compound & space group & system & method & mean distance d$_{avg}$ of the 3 nearest atoms from the Ti site [Å] \\
\hline
tetragonal Ti$_2$O (dititanium monoxide) & P4$_2$/mnm & on the lattice of Zr2O & r²SCAN & 2.286 \\